- B2NP (#122), at 1.5 GPa: AM05 theoretical Eg^dir 2.224 eV
- Hf2Nb5VS12 (P1): PBEsol Voigt–Reuss–Hill shear modulus 44.42 GPa, Young's modulus (Voigt–Reuss–Hill average) 108.7 GPa, maximum zone-centre vibrational frequency of the computational cell 428.8 cm⁻¹, E_mix (ref. HfNb3S6 and HfV3S6, both R-3) 4.622 meV atom⁻¹, Hill-averaged Poisson ratio 0.224, vL (polycrystal) 4.893 km s⁻¹